Simulation summary

BaPb7Zr4Ti4O24 (Fmm2) was studied in r2SCANh, where its calculated band gap with spin-orbit coupling equals 3.29 eV, its density equals 7.78 g/cm³ and its energy above competing phases equals 33 meV/atom.